First-principles data

r²SCAN predicts that Mg3Zn7Al2 (space group No. 166) has an unscreened Drude plasma frequency ħω_p of 6.02 eV, a smallest principal Drude plasma energy ħω_p of 5.75 eV, a lowest plasmon energy of 12.78 eV, a −ε′/ε″ (633 nm) of 0.93, an αs (opaque sample) of 20 % and a luminous transmittance of a 10 nm thick film of 11 %. r²SCAN gives La2SbS5 (space group No. 55) an unscreened Drude plasma frequency ħω_p of 1.88 eV, a smallest principal Drude plasma energy ħω_p of 1.21 eV, a lowest plasmon energy of 16.63 eV, an interband absorption edge of 0.67 eV, an αs (opaque sample) of 70 % and a luminous transmittance of a 10 nm thick film of 51 %.